Task: estimate the HSE06 result for a (100) slab of Pt1 Rh2 (I4/mmm, No. 139) (6.8 Å film).
Answer: density of electronic states g(E) within roughly 0.2 eV on either side of the Fermi level 0.978 states/eV per atom

Q: What does HISS give for a (110) film of Ag3CuAl2 (about 9 Å thick (on the ordered crystal's own axes), with Ir for the outermost Ag)?
A: The electron work function is 4.7 eV.

Task: estimate the HSE06 result for a (100) slab of In1 Pt2 Sr2 (C2/c, No. 15) (14.9 Å film).
Answer: calculated band gap Eg 0.0 eV

Q: What does HSE06 give for S1 Sb2 Sn2 Te4 (C2/m, No. 12)?
A: The calculated band gap Eg is 0.2 eV.

Task: estimate the HSE06 result for the (100) surface of InAl4Sb5 (I-4m2) (4.4 Å film).
Answer: electron affinity 3.5 eV

Q: What does PBEsol give for Y3NiGa3Si2 (P-62m)?
A: The C33 is 183.8 GPa, the C44 is 91.37 GPa, the ν (Hill average) is 0.245, the polycrystalline longitudinal sound velocity is 5.350 km/s, the isotropic aggregate VS is 3.107 km/s and the Debye temperature ΘD from the average sound velocity is 390.4 K.

Q: What does PBEsol give for a (001) thin film of Bi2 Ga1 In6 (about 8 Å thick (on the ordered crystal's own axes))?
A: The density of electronic states g(E) within roughly 0.2 eV on either side of the Fermi level is 0.460 states/eV per atom.

Task: estimate the LDA result for a (112̄0) slab of Ag1 La2 Si3 (P6̄m2, No. 187) (6.3 Å film).
Answer: electron work function 4.0 eV

Task: estimate the r2SCAN result for Au substituting for Si (site 3 of 3) in 6H-SiC (P63mc) (1 in 24).
Answer: lattice constant a 3.090 angstrom, cell parameter along the c axis 15.26 angstrom, average distance from the impurity site to the 4 nearest atoms 2.131 angstrom and ΔV/V (per-atom volumes) 1.791 %

Task: estimate the HSE06 result for O4 Rh1 Sc1 Zn1 (Imma, No. 74).
Answer: calculated maximum gap around the Fermi energy 2.641 eV and calculated gap between the highest occupied and lowest unoccupied levels 2.641 eV

Q: What does LDA give for B1 H3 Na1 (P1̄, No. 2) (remark: doubtful)?
A: The direction-averaged hole mass mh (harmonic mean) is 1.415 m_0.

Q: What does TM give for Ni3 Rh1 (P6₃/mmc, No. 194) (remark: doubtful: it includes the strain energy of another functional's geometry)?
A: The enthalpy of formation is 0.0 eV/atom.

Task: estimate the r2SCAN result for magnesium-site indium (InMg) in Ba1 Mg1 Pd1 Zn1 (R3m, No. 160) (1 in 8).
Answer: substitutional energy -0.4 eV

Task: estimate the r2SCAN result for neutral carbon on the nitrogen site (CN) in nickel carbodiimide (Cmcm, No. 63) (32-atom cell).
Answer: maximum local spin moment 1.423 Bohr magnetons

Task: estimate the r2SCAN result for MoSn5 (I4/mcm).
Answer: lattice constant a 7.181 angstrom and cell parameter along the c axis 11.05 angstrom

Q: What does HSE06 give for Ru3Rh4Co7 (P3m1)?
A: The density of electronic states g(E) within roughly 0.4 eV on either side of the Fermi level is 0.576 states/eV per atom, the spin polarization near the Fermi level is -3.93 % and the maximum local spin moment is 2.236 Bohr magnetons.

Task: estimate the PET-OMat-S+D3(BJ) (machine-learned potential) result for Hf1 S6 Ti1 Zr1 (Cm, No. 8).
Answer: V/N 21 Å³ per atom

Task: estimate the HSE06 result for Sc substituting for La in Rb2LaOsO6 (Fm-3m) (1 in 4).
Answer: density of electronic states g(E) within roughly 0.4 eV on either side of the Fermi level 0.406 states/eV per atom

Q: What does r²SCAN+rVV10 give for silver-site scandium (ScAg) in delafossite silver indium oxide (R3̄m, No. 166) (1 in 7)?
A: The substitutional energy is -2.5 eV.

Q: What does PBEsol give for a (010) slab of S2 Se1 Te2 Zn5 (Cm, No. 8) (6.0 Å film)?
A: The electron affinity is 3.7 eV.

Task: estimate the HISS result for a (100) slab of O1 Sc2 Sn2 Ti2 (I4/mmm, No. 139) (4.1 Å film) (remark: doubtful: it includes the strain energy of another functional's geometry).
Answer: surface energy per unit area 1.3 J m-2

Q: What does PBEsol give for Lu substituting for Y in YPtSi (Pnma) (1 in 8)?
A: The substitutional energy is 0.1 eV.

Q: What does PBEsol give for As3 P3 Sr2 (Cm, No. 8)?
A: The V/N is 23 Å³ per atom.

Q: What does r²SCAN+D4 give for a neutral zinc monovacancy (VZn) (site 1 of 3) in Mg2 S4 Se1 Zn3 (Imm2, No. 44) (30-atom cell, from the pure elements) (remark: doubtful: it includes the strain energy of another functional's geometry)?
A: The E_f is 4.6 eV.